First-principles data

We ran MACE-MPA-0 (machine-learned potential) on SnTeO$_5$ (Pnma) (remark: without LO-TO splitting) and found that its top optical phonon is 852 cm⁻¹.

We ran r2SCAN on PdNiSi (P3m1) (+1.5% strain applied along the [1-100] axis) (remark: doubtful: it relaxed to a cell whose proportions differ from the given one's by over 8%) and found that its calculated band gap is 0.00 eV.

We ran PET-OMat-S (machine-learned potential) on GaAl$_2$As$_2$Sb (P3m1) (lattice parameters set to GaAl$_2$P$_2$Sb values) and found that its shear modulus (Hill average) is 32.84 GPa, its Young's modulus (Hill average) is 86.73 GPa, its elastic constant C11 is 129.2 GPa, its elastic constant C12 is 56.46 GPa, its elastic constant C13 is 51.27 GPa and its elastic constant C33 is 148.5 GPa.

When Sc$_2$InN$_3$ (Immm) is calculated with r2SCAN (remark: doubtful), the hole mass (harmonic mean over directions) is 0.592 m_e.